{"compound": "La₃Mg₇Ir₄", "space_group": "C2/m", "method": "r2SCAN", "E_form [eV atom⁻¹]": -0.49}